zircon-type HfO4Si, La on the Hf site paired with La on the Hf site (La_Hf–La_Hf), charge -1, spin 1/2, about C2h symmetry, nucleus: La with 8 O at 2.27 to 2.50 Å, part of the defect, 2.33 Å from the atom with the most spin, mean of 2 alike / hybrid DFT (HSE06) (remark: the isotropic part lacks core polarization) / smallest-magnitude principal value of the HFC tensor A(¹³⁹La) 77.4 MHz / intermediate-magnitude principal value of the ¹³⁹La hyperfine tensor -84.6 MHz / largest-magnitude principal value of the ¹³⁹La hyperfine tensor -90.5 MHz
gas-phase dissociative ionization e⁻ + MnCp(CO)2(NH3) → MnCp(CO)2⁺ + NH3 + 2 e⁻ / B2GP-PLYP-D3(BJ)//ωB97X-D3(BJ) (remark: not checked against measurements; a ground state's spin is unsure) / E_th (thermochemical, 0 K) 8.77 eV
the reaction Al(Me-amd)Cl2* → AlCl2* + Me-amd* on Al-terminated Ni2Al3(10-11), Me-amd: N,N'-dimethylacetamidinate / rev-vdW-DF2 (remark: this method missed its lab check; the barrier may be far too high, as the path may not begin at the reactant's lowest pose) / activation barrier relative to the adsorbed reactant 0.57 eV / TS energy vs. gas-phase reactant -2.15 eV
O vacancy with 2 added H atoms near the amorphous Al2O3/amorphous SiO2 interface, a-SiO2 side of interface 1, d = 0.5 Å / hybrid DFT (HSE06) (remark: one site in one model; not checked against measurements) / binding energy of 2 H relative to free atoms (positive = bound), in charge state 0 before and after 4.95 eV / total binding energy with respect to 2 isolated H atoms (positive = stable), Fermi level at the a-Al2O3 conduction band edge 5.68 eV